MoO2I2* → MoOI2* + O* on Mo(321) already carrying 5.4 × 10¹⁴ Si adatoms/cm², slab area 1.11 × 10⁻¹⁴ cm² per cell; RPBE//rev-vdW-DF2 (remark: it may split as it lands); activation barrier from the adsorbed reactant: 0.38 eV
AlN, Zn_Al-Ca_Al associate, charge -1, spin 1/2, about Cs symmetry, nucleus: N with 2 Al at 1.85 to 1.86 Å, 1 Zn at 2.03 Å and 1 Ca at 2.19 Å, with the most spin; HSE; net p spin on the atom (in its PAW sphere): 0.489 electrons
gaseous pyridine; binary-encounter-Bethe (BEB) theory on G0W0 levels//ωB97X-D3(BJ) (remark: not checked against measurements); electron-impact ionization rate coefficient (Maxwellian electrons, kT = 2 eV): 3.5e-16 m³/s; electron-impact ionization rate coefficient (Maxwellian electrons, kT = 3 eV): 2.8e-15 m³/s; electron-impact ionization rate coefficient (Maxwellian electrons, kT = 5 eV): 1.8e-14 m³/s; electron-impact ionization rate coefficient (Maxwellian electrons, kT = 10 eV): 9.1e-14 m³/s
InN(0001)-(2×2) with N_ad atoms on an otherwise H-covered surface, reaction OH* + H* → H2O(g) (recombinative desorption) at an adatom and the nearest rest atom (N-H and In-OH), slab model with a 1.30 nm² lateral cell; HSE06-D3(BJ)//r²SCAN+rVV10 (remark: not checked against measurements; a structure isn't fully relaxed); reaction energy (to the separated products): 3.20 eV; desorption energy of the gaseous product: 0.78 eV